H-occupied O vacancy in amorphous In-Zn oxide with In:Zn = 2:1, mean over sites, Fermi level at the conduction band minimum, against ½O2 and ½H2 by HISS (remark: a learned potential made the glass; not checked against measurements) => E_form, charge state +1 2.99 eV
polar orthorhombic (Pca21) ZrO2 with La on 6.25% of the cation sites and compensating vacancies on 1.56% of the O sites, (111) film at +2% biaxial strain, one quasi-random Zr30La2O63 cell, single domain, axis 1 the long one and 3 along the polarization as counted from fluorite by r2SCAN (remark: not checked against measurements) => effective d33 of a film clamped by its substrate, along the film normal -1.03 pm/V
the bcc Mo(110) / Hf-terminated CuAl2-type Hf2Si(110) junction, listed from the bottom up, matched at 10:3 surface cells, strained by up to 1%, close-packed rows parallel by LAK + Landauer transport (remark: the same calculation in r2SCAN missed its lab check on sharp joins of pure metals; an idealized interface; a lower structure may exist) => areal resistance 5.00 fΩ m², mean electron reflectivity seen from the lower Mo 87.5 %, mean electron reflection probability for incidence from the upper Hf2Si 48.4 %, ballistic Landauer conductance per unit area 0.1360 ×10¹⁵ S/m²
one NH3 molecule on free-standing monolayer h-BN with a six-atom hole (one ring) whose 6 rim atoms each carry one H, at the transition state for passing through by r²SCAN+rVV10 (remark: the gas bonds to the opening on its way, and may stay there; the molecule can also react with the sheet) => harmonic frequency of the adsorbate's highest mode (frozen substrate) 3582 cm-1, harmonic wavenumber ν̃ of the 2nd highest guest mode (rigid membrane) 3537 cm-1, 3rd highest harmonic vibrational frequency of the guest (sheet fixed) 3428 cm-1, 4th highest harmonic frequency from the guest-only partial Hessian 1668 cm-1, 5th highest harmonic frequency from the guest-only partial Hessian 1651 cm-1, 6th highest harmonic frequency from the guest-only partial Hessian 1107 cm-1
gas-phase dissociation W(CO)4(CNMe) → W(CO)3(CNMe) + CO, CNMe: methyl isocyanide by r²SCAN-D4//ωB97X-D3(BJ) (remark: not checked against measurements) => BDE(0 K) 2.09 eV
Cd1 P1 Pd5 (P4/mmm), r2SCAN structure by LAK => ρ₀λ product along a (constant mean free path approximation) 17.6 ×10⁻¹⁶ Ω m², ρ₀λ product along c (constant mean free path approximation) 13.5 ×10⁻¹⁶ Ω m², ρλ (constant λ, from direction-averaged σ) 16.0 ×10⁻¹⁶ Ω m²
elementary step MoN(CO)* → MoN* + CO* on the Mo/N termination of β-Mo2N(001) by RPBE//rev-vdW-DF2 (remark: the saddle is mainly another motion than the bond's breaking; the top lies below the separated reactants or products) => barrier height from the adsorbed reactant to the transition state 0.24 eV
clean (0001) surface of β-Si3N4, O atom (in C5H7O2; bonded to C, and to Si of the surface; accepting an H bond from N; one of 2 alike) of reacted acetylacetone (enol) (split into C5H7O2 (on N and Si) and H (on N)), coverage 0.67 per nm² by r²SCAN on r²SCAN+rVV10 geometries (remark: the surface is metastable, as it has a lower form; other products may be lower) => ground-state Bader charge of O -1.30 e, atoms-in-molecules (AIM) charge on O with the core vacancy present and its charge counted -0.76 e, number of electrons gained by the adsorbate on core-hole formation from Bader analysis, which overestimates the charge transfer 0.35, range of initial-state O 1s core-level shifts among like atoms (max − min) 0.20 eV
gaseous FeBr(CO)3, name: bromotricarbonyliron by binary-encounter-Bethe (BEB) theory on Hartree-Fock orbitals with an ωB97M-V threshold (remark: not checked against measurements; Hartree-Fock's electronic state may differ from DFT's; a ground state's spin is unsure) => Maxwellian electron-impact ionization rate coefficient at Te = 2 eV 3.4e-16 m³/s, Maxwellian electron-impact ionization rate coefficient at Te = 3 eV 2.5e-15 m³/s, Maxwellian electron-impact ionization rate coefficient at Te = 5 eV 1.6e-14 m³/s, Maxwellian electron-impact ionization rate coefficient at Te = 10 eV 8.5e-14 m³/s
Mo5 Si3 (I4/mcm), Si interstitial by PBEsol + transition-state theory with r²SCAN vibrations (remark: the same calculation in r2SCAN missed its lab check on diffusion in compounds) => base-10 logarithm of the point-defect diffusivity (cm²/s) at 300 °C for migration within the basal plane -12.9
gas-phase dissociative ionization e⁻ + GaCl2(OPh) → GaCl2⁺ + OPh + 2 e⁻ by r²SCAN-D4//ωB97X-D3(BJ) (remark: not checked against measurements) => thermochemical reaction threshold ΔE(0 K) 10.98 eV
O-vacancy defect in a-In-Ga-Zn-O of metal composition In:Ga:Zn = 1:3:6 (atomic), 154-atom sample no. 1 by HSE06 + transition-state theory with r²SCAN prefactors (remark: a learned potential made the glass; not checked against measurements) => log10 diffusion coefficient (cm²/s) of the defect with charge +2 at T = 100 °C -23.1, log10 diffusion coefficient (cm²/s) of the defect with charge +2 at T = 200 °C -18.2, log10 diffusion coefficient (cm²/s) of the defect with charge +2 at T = 300 °C -15.1, log10 diffusion coefficient (cm²/s) of the defect with charge +2 at T = 400 °C -13.0
wurtzite ZnO with Ca on 25% of the cation sites, (0001) film at 0% biaxial strain, one quasi-random Zn36Ca12O48 cell, single domain by PBEsol (remark: not checked against measurements) => C11 168 GPa, C12 109 GPa, C13 97 GPa, C33 134 GPa, C44 33 GPa
HfSi (Pnma), interstitial C by r2SCAN => ΔV_rel, 192-site supercell 7.0 Å3, separation between the defect atom and its nearest Hf neighbour 2.10 Å, Q_Bader(C), defect atom -2.15 e
near-interfacial (V_O + NH) defect in a-SiO2/a-InGaZnO4 heterostructure model 2, 1.3 Å into the amorphous InGaZnO4 from interface 2 by TASK (remark: one site in one model; the glass itself may hold the carrier; includes a wider rearrangement of the stack; its depth differs with its charge; the same calculation in HSE06 missed its lab check) => (+2/0) charge transition level above the a-InGaZnO4 VBM 0.38 eV
otherwise H-covered Si(001)-2×1, band of the rock of SiH3 bonded to Si (2 modes per cell) at the reacting site after the step Si2H6(g) → SiH3* + SiH3* (at neighbouring atoms of two dimers in one row (bare Si and bare Ge)), 2.4 nm² cell by PBEsol (remark: not checked against measurements; the product may have lower forms) => IR band intensity per simulation cell (electric field along the surface normal) 1.3 km/mol
HfO2 in space group Pca2₁ (No. 29), (101) film at -3% biaxial strain by r²SCAN+rVV10 (remark: not checked against measurements) => a-axis lattice constant 5.231 Å, lattice constant b 4.868 Å, c 5.034 Å
F2 adsorbed on the clean Cu(111) surface, coverage 1.14 per nm², reacted: split into 2 × F (on Cu), 1 F-F bond opened by rev-vdW-DF2 (remark: the same calculation in r2SCAN+rVV10 missed its lab check) => reactive chemisorption energy, gas-phase reference (negative = exothermic) -5.75 eV
clean Ru(0001), HfI4 adsorbed on a full inhibitor layer of butylphosphonic acid (bound by BuPO3H2 → PC4H10O3* + ½ H2; 5.7 per nm²), 1.57 nm² cell by transition-state theory on rev-vdW-DF2//r²SCAN+rVV10 (remark: not checked against measurements; the reference layer relaxed to a lower form; with estimated vibrations) => Arrhenius activation energy Ea,des for desorption of the intact molecule, T = 250 °C 0.49 eV, log10 of the molecular desorption rate constant in s⁻¹ at 150 °C 11.9, log10 of the molecular desorption rate constant in s⁻¹ at 250 °C 13.0
gaseous CH2ClI, name: chloroiodomethane by ωB97M-V//ωB97X-D3(BJ) => ΔE_relax (cation, neutral geometry → cation geometry) -0.18 eV
gaseous Mo(O2CH), name: (formato)molybdenum by ωB97X-D3(BJ) => zero point energy (ZPE) 0.627 eV, lowest harmonic vibrational frequency 136 cm-1, largest harmonic wavenumber 3046 cm-1
Al(CH2CHCH2)(N(CH3)2)* → Al(CH2CHCH2)* + N(CH3)2* on Al/Ir-terminated IrAl(110) by harmonic transition-state theory on rev-vdW-DF2 (remark: this method missed its lab check on barriers) => log10 k_fwd (s⁻¹) at 200 °C 2.6, log10 k_fwd (s⁻¹) at 300 °C 4.6, log10 k_fwd (s⁻¹) at 400 °C 6.0, log10(k_rev/s⁻¹) at 300 °C, per site at unit coverages 10.5
surface of dried amorphous SiO2, with exposed Si atoms under strain and 1.4 free OH per square nanometre, O atom (bonded to H and C; accepting an H bond from O, donating an H bond to O) of intact adsorbed acetylacetone (enol), coverage 0.69 per nm² by PBEsol ΔSCF on r²SCAN+rVV10 geometries (remark: its lab check passed, but had no case like this; one small patch, and a learned potential made the glass; the surface is metastable, as it has a lower form; at best metastable, as a reacted form is lower) => O 1s XPS peak position on a binding-energy scale zeroed at the adsorbate-free surface's vacuum level and calibrated with one measured line 539.55 eV, O 1s binding energy shift relative to the substrate peak 1.38 eV
wurtzite CdSe, interstitial N by HSE06 => nearest-neighbour N–Se distance, charge state +1 1.74 Å, nearest-neighbour N–Se distance, charge state 0 1.82 Å, nearest-neighbour N–Se distance, charge state -1 1.90 Å